First-principles data

According to PBEsol ΔSCF on r2SCAN+rVV10 geometries, a surface Rh atom (bonded to 9 Rh, and to C and Al of the adsorbate; 0.2 Å above the adsorbate-free surface's top heavy atom) beside intact adsorbed AlMe2(OiPr) on clean Rh(111) (surface coverage 1.01 nm⁻²) (remark: its lab check passed, but had no case like this; partly dissociated, with a bond stretched by over 18%; at best metastable, as a reacted form is lower) has a Rh 3d5/2 binding energy (referenced to the Fermi level, calibrated to one measured line) of 307.11 eV and a Rh 3d5/2 core-level shift with respect to the substrate line of -0.11 eV.